At the r2SCAN+rVV10 with HSE06 band edges level, TlInSe2(100) with a Pd(100) overlayer (remark: this method failed a lab check: a barrier's change between two metals on one substrate) shows an E_c − E_F at the interface of 0.0321 eV and an E_F − E_v at the interface of 0.916 eV.

According to r2SCAN+rVV10, the Na(110)/Zn2V2O7(111) interface (remark: this method failed a lab check: work of separation) has an interfacial work of separation of 1.57 J/m^2.

According to r2SCAN+rVV10 with HSE06 band edges, I4/mmm Ba4Sb2O(001) on I-42d ZnSnAs2(100) has a valence band offset (film relative to the substrate) of 0.288 eV and a conduction band offset (film relative to the substrate) of 0.600 eV.

At the HSE06 + SOC level, the InGaN (In content 37.5%)/InGaN (In content 18.75%) heterojunction, (0001) orientation, at the in-plane lattice constant of In0.375Ga0.625N shows a conduction band offset (second layer relative to the first layer) of 0.313 eV, a computed energy gap of the first layer of 1.87 eV and a computed energy gap of the second layer of 2.29 eV.

At the r2SCAN+rVV10 level, the 1L PdSe2/Ir(111) interface (remark: the sheet didn't stay whole) shows a W_ad (unrelaxed) of 3.03 J/m^2, an equilibrium interlayer distance d_eq of 2.17 Å, a work function Φ of the contact of 5.63 eV and a vacuum-level shift ΔE_vac upon sheet adsorption of -0.430 eV.

At the r2SCAN+rVV10 level, the Pr2O2S(0001)/CeO2(111) interface shows an interfacial work of separation of 2.00 J/m^2, a smallest cross-interface atomic separation of 2.41 Å and an interfacial dipole of -0.594 eV.

At the r2SCAN+rVV10 with HSE06 band edges level, the ScNiBi(110)/CuGaS2(110) interface shows a valence band offset (film relative to the substrate) of 1.11 eV and a conduction band offset (film relative to the substrate) of -0.867 eV.

At the HSE06 + SOC level, Ge/Al0.5625Ga0.4375As on Al0.5625Ga0.4375As(110) (remark: this method failed a lab check: barrier for electrons) shows a conduction band offset (second layer relative to the first layer) of 0.307 eV.